First-principles data

The reaction O-H* + Ru(EtCp)2 → O-Ru(EtCp)* + EtCpH (Ru(EtCp)2 = bis(ethylcyclopentadienyl)ruthenium) at a full inhibitor layer of 3-hexyne (bound by hexyne + H* → C6H11*; 3.0 per nm²), less one molecule per cell, on hydroxylated monoclinic ZrO2(-111), with 4.5 bridging OH per nm² (1.33 nm² cell, gas at 10 Pa) was studied in transition-state theory on r²SCAN+rVV10 (remark: not checked against measurements; the reference layer relaxed to a lower form; with estimated vibrations), where its log10 of the net rate per site in s⁻¹, ignoring competing reactions (150 °C) equals -22.6, its log10 of the net rate per site in s⁻¹, ignoring competing reactions (250 °C) equals -17.3 and its log10 of the net rate per site in s⁻¹, ignoring competing reactions (350 °C) equals -13.8.

CCHCHCHCCHC(a) → CHCCHCHCHC(a) + C(a) on the rhodium (211) surface was studied in optB88-vdW//rev-vdW-DF2 (remark: the same calculation in rev-vdW-DF2 missed its lab check), where its activation barrier from the adsorbed reactant equals 1.24 eV.

Within r2SCAN, a free-standing 1.18 nm diameter [0001] nanowire of MoP [P-6m2] (24 atoms per repeat, as Mo12P12) (remark: this method missed its lab check on elements' work functions) is found to have a work function of 4.68 eV.

polar orthorhombic (Pca21) ZrO2 with Sr on 6.25% of the cation sites and compensating vacancies on 3.12% of the O sites (single-domain (001) epitaxial film at 0% in-plane biaxial strain, single Zr30Sr2O62 SQS, 1 ∥ long axis, 3 ∥ polarization defined relative to the fluorite phase) was studied in LDA (remark: not checked against measurements), where its elastic constant C11 equals 358 GPa, its elastic constant C22 equals 344 GPa, its elastic constant C33 equals 343 GPa, its elastic constant C23 equals 119 GPa, its elastic constant C13 equals 125 GPa and its elastic constant C12 equals 151 GPa.

the reaction Ni(PF3)2* → Ni(PF3)* + PF3* on Si-terminated NiSi2(111) was studied in r²SCAN+rVV10//rev-vdW-DF2 (remark: this method puts whole depositions too far uphill), where its reaction energy (each species adsorbed separately) equals 0.11 eV.

the gas-phase dissociation SnMeI3⁺ → SnMeI2 + I⁺ was studied in ωB97M-V//ωB97X-D3(BJ) (remark: not checked against measurements), where its dissociation energy at 0 K equals 3.83 eV.

Pca21-phase HfO2 doped with 6.25% La and 6.25% Gd (cation-site basis) and containing 3.12% compensating O vacancies (O-site basis) (σ = 0, single SQS configuration, Hf28La2Gd2O62) was studied in LDA (remark: not checked against measurements), where its mean optical permittivity equals 5.06.

Within ωB97M-V//PBE0-D3(BJ), the gas-phase reaction Al(C2H5)2Cl → Al(C2H5) + CH3CH2Cl (remark: not checked against measurements) is found to have a reaction enthalpy at 298 K of 321.8 kJ/mol.

Within HSE06 (relaxed in HSE06), (O2)_i in amorphous In–Ga–Zn–O (In:Ga:Zn = 2:3:1) (cavity-adjacent position occupied in the 0 charge state by spin-triplet O2, both O atoms uncoordinated by metal, ε_F at the CBM, chemical potential taken from O2 gas) (remark: a learned potential made the glass; not checked against measurements, and a related check on crystals missed; without dispersion; one site in one model) is found to have a formation energy (charge 0) of 1.20 eV and a formation energy (charge -1) of 0.34 eV.

Fe on B's site in BN [F-43m] (in its lowest form at each charge) was studied in DD-r²SCAN (remark: not checked against measurements), where its transition level above valence band (0/-1) equals 3.74 eV, its pressure coefficient of the transition level's height above the valence band (0/-1) equals 4 meV/GPa and its pressure coefficient of the transition level's depth below the conduction band (0/-1) equals 0 meV/GPa.

ScPtSi [Pnma] (r2SCAN structure, axes b < a < c) was studied in LAK, where its ballistic conductance per area (across the (001) plane) equals 0.269 ×10¹⁵ S/m², its ballistic conductance per area (across the (100) plane) equals 0.341 ×10¹⁵ S/m², its ballistic conductance per area (across the (010) plane) equals 0.601 ×10¹⁵ S/m², its ballistic conductance per area (across the (110) plane) equals 0.531 ×10¹⁵ S/m², its ballistic conductance per area (across the (101) plane) equals 0.318 ×10¹⁵ S/m² and its ballistic conductance per area (across the (011) plane) equals 0.546 ×10¹⁵ S/m².

substitutional N at the O site in a-InGaZnO with In:Ga:Zn = 4:1:1 (nearest neighbors of the original O atom: Ga (2.00 Å), Zn (2.07 Å), In (2.27 Å), In (2.30 Å)) was studied in HISS (remark: a learned potential made the glass; not checked against measurements, and a related check on crystals missed; one site in one model), where its reaction energy of filling the O vacancy (negative if favourable) (from ½N2, charge +2 when empty and -1 when filled, Fermi level at the conduction band minimum) equals 1.10 eV.

Within optB88-vdW//rev-vdW-DF2, SiCl2I on Si-terminated Mo5Si3(110) (remark: the same calculation in rev-vdW-DF2 missed its lab check) is found to have a formation energy (against HCl(g), SiH4(g), HI(g) and H2(g)) of -3.62 eV.

polar orthorhombic (Pca21) HfO2 with Ca on 3.12% of the cation sites and compensating vacancies on 1.56% of the O sites (Hf31CaO63 SQS (one configuration), (001) film strained biaxially by -2%, collective polarization reversal with role reversal of polar and spacer layers) was studied in r²SCAN+rVV10 (remark: not checked against measurements), where its switching barrier equals 81.3 meV per formula unit, its energy of the reversed state relative to the start, with the dopants left in place equals 24.1 meV per formula unit and its spontaneous polarization (half the charge switched along c) equals 56.0 μC/cm².

O in place of N at the 180° domain wall on (10-10) in wurtzite AlN (the zigzag inversion boundary IDB*, at +2% biaxial strain across the polar axis, charge +1, one defect per 93 Å² of wall) was studied in PBEsol on r²SCAN+rVV10 geometries (remark: not checked against measurements; uncorrected for its images' field, which can attract the wall), where its binding energy to the wall (positive if they attract) equals 0.113 eV and its size of its energy difference between the two domains equals 0.000 eV.

The reaction Hf(NEtMe)4 → HfC12H32N4(H)* (in which the surface's O-H bond parts, with what it took from the surface in brackets; Hf(NEtMe)4 = tetrakis(ethylmethylamido)hafnium) at a full inhibitor layer of aniline (bound by aniline + OH* → C6H6N* + H2O; 4.2 per nm²) on amorphous HfO2 with 6.7 OH per nm² (1.19 nm² cell) was studied in rev-vdW-DF2//r²SCAN+rVV10 (remark: not checked against measurements; a surface atom is drawn up, over an unknown barrier; an unconfirmed saddle; crowded by its periodic images; one patch of a glass that a learned potential made), where its activation barrier (from the adsorbed state) equals 2.04 eV.